formula, symmetry, functional, remark, result
Zr3Pd4Bi4, I-42m, HSE06 + SOC, -, undoped carriers of each sign (300 K) 4.2e+14 per cm³; undoped carriers of each sign (600 K) 2.8e+17 per cm³; undoped carriers of each sign (900 K) 3.8e+18 per cm³
Hf1 Se3, "P21/m, #11", r2SCAN + SOC, "The undoped crystal's own electrons and holes change the coefficient by 10 μV/K or more up to 10¹⁹ per cm³ at 600 K and up to 10²⁰ at 900 K, and the second set's often at heavier doping and lower temperature too. Those values, of which some even have their sign reversed, hang on the gap, and on giving electrons and holes the same relaxation time. r2SCAN usually makes a gap too narrow. HSE06 gives these bands a gap of 0.79 eV", undoped carriers of each sign (300 K) 1.2e+16 per cm³; undoped carriers of each sign (600 K) 2.2e+18 per cm³; undoped carriers of each sign (900 K) 1.6e+19 per cm³
Ag2PdCl4, Cmce, r2SCAN + SOC, "The undoped crystal's own electrons and holes change the coefficient by 10 μV/K or more up to 10¹⁸ per cm³ at 900 K, and the second set's often at heavier doping and lower temperature too. Those values hang on the gap, and on giving electrons and holes the same relaxation time. r2SCAN usually makes a gap too narrow. HSE06 gives these bands a gap of 2.32 eV", undoped carriers of each sign (600 K) 8.9e+15 per cm³; undoped carriers of each sign (900 K) 7.3e+17 per cm³
Ir5 Sb5 Ta4, "I-4, #82", HSE06 + SOC, -, undoped carriers of each sign (900 K) 2.1e+16 per cm³
Au1 Bi1 S1 Se1, "R3m, #160", HSE06 + SOC, -, undoped carriers of each sign (600 K) 8.6e+16 per cm³; undoped carriers of each sign (900 K) 1.7e+18 per cm³
BaMg2P2, P-3m1, r2SCAN + SOC, -, undoped carriers of each sign (900 K) 2.1e+16 per cm³
Bi3In5S12, C2/m, r2SCAN + SOC, -, undoped carriers of each sign (900 K) 3e+16 per cm³
Bi2 O1 Sr4, "I4/mmm, #139", HSE06 + SOC, -, undoped carriers of each sign (600 K) 3.6e+15 per cm³; undoped carriers of each sign (900 K) 1.3e+17 per cm³
ordered Cd0.8Zn0.2Se, "R3m, #160", r2SCAN + SOC, "The undoped crystal's own electrons and holes change the coefficient by 10 μV/K or more up to 10¹⁸ per cm³ at 900 K, and the second set's often at heavier doping and lower temperature too. Those values hang on the gap, and on giving electrons and holes the same relaxation time. r2SCAN usually makes a gap too narrow. HSE06 gives these bands a gap of 1.45 eV", undoped carriers of each sign (600 K) 8.9e+14 per cm³; undoped carriers of each sign (900 K) 4.6e+16 per cm³
Ba2SnSbAs, P21/m, HSE06 + SOC, -, undoped carriers of each sign (300 K) 3.9e+16 per cm³; undoped carriers of each sign (600 K) 1.7e+18 per cm³; undoped carriers of each sign (900 K) 7.9e+18 per cm³
Ge4TeSe3, Pmn21, r2SCAN + SOC, "The undoped crystal's own electrons and holes change the coefficient by 10 μV/K or more up to 10¹⁸ per cm³ at 600 K and up to 10¹⁹ at 900 K, and the second set's often at heavier doping and lower temperature too. Those values hang on the gap, and on giving electrons and holes the same relaxation time. r2SCAN usually makes a gap too narrow. HSE06 gives these bands a gap of 0.81 eV", undoped carriers of each sign (300 K) 7.2e+13 per cm³; undoped carriers of each sign (600 K) 1.4e+17 per cm³; undoped carriers of each sign (900 K) 2.7e+18 per cm³
Cu2ZnTiS4, I-42m, HSE06 + SOC, -, undoped carriers of each sign (900 K) 1.5e+16 per cm³
kesterite-type Cu2ZnGeTe4, -, HSE06 + SOC, -, undoped carriers of each sign (300 K) 5.7e+15 per cm³; undoped carriers of each sign (600 K) 6.7e+17 per cm³; undoped carriers of each sign (900 K) 4.7e+18 per cm³
Ag3 S8 Sn1 Y3, "R-3m, #166", HSE06 + SOC, -, undoped carriers of each sign (600 K) 2.9e+15 per cm³; undoped carriers of each sign (900 K) 1.7e+17 per cm³
Mo1 O6 Rh2, "P42/mnm, #136", r2SCAN + SOC, "The undoped crystal's own electrons and holes change the coefficient by 10 μV/K or more up to 10²¹ per cm³ at 300 K, up to 10²¹ at 600 K and up to 10²¹ at 900 K, and the second set's often at heavier doping and lower temperature too. Those values, of which some even have their sign reversed, hang on the overlap, and on giving electrons and holes the same relaxation time. r2SCAN can close a real gap. HSE06 gives these bands a gap of 0.63 eV", undoped carriers of each sign (300 K) 7.9e+20 per cm³; undoped carriers of each sign (600 K) 1.2e+21 per cm³; undoped carriers of each sign (900 K) 1.7e+21 per cm³
Hf1 N4 Ti2, "Cmcm, #63", r2SCAN + SOC, "The undoped crystal's own electrons and holes change the coefficient by 10 μV/K or more up to 10²¹ per cm³ at 300 K, up to 10²¹ at 600 K and up to 10²¹ at 900 K, and the second set's often at heavier doping and lower temperature too. Those values hang on the overlap, and on giving electrons and holes the same relaxation time. r2SCAN can close a real gap. HSE06 gives these bands no gap", undoped carriers of each sign (300 K) 3.6e+20 per cm³; undoped carriers of each sign (600 K) 3.9e+20 per cm³; undoped carriers of each sign (900 K) 4.5e+20 per cm³